{"formula": "GaAl4As5", "sg": "Cm", "xc": "GGA-PBEsol", "theoretical energy band gap [eV]": 1.34}